DFT results

rVV10 gives an ultrathin sheet of Hf3 Se10 Ta2 (space group C2/m) (number of layers: 1) a DOS within ~0.2 eV of E_F of 0.380 states/eV per atom.